DFT results

wurtzite gallium nitride [P6_3mc], Ru interstitial
functional: DD-RSH-CAM
remark: a lower state may be missing; a charge may not be stable; this method missed its lab check on levels
zero-phonon line for hole capture in charge state +1: 3.00 eV
relaxation energy for hole capture in charge state +1: 0.95 eV
avg. phonon energy (h⁺ capture at q = +1): 66 meV
lower bound on the Huang–Rhys factor S for hole capture in charge state +1: 14.3
classical hole capture barrier (q = +1): 1.12 eV
PL peak position for radiative hole capture by the +1 charge state: 2.06 eV

gas-phase WO2Cl2 fragmenting into WOCl2 and atomic oxygen
functional: B2GP-PLYP-D3(BJ)//ωB97X-D3(BJ)
remark: not checked against measurements; a ground state's spin is unsure
bond dissociation energy at 0 K: 7.32 eV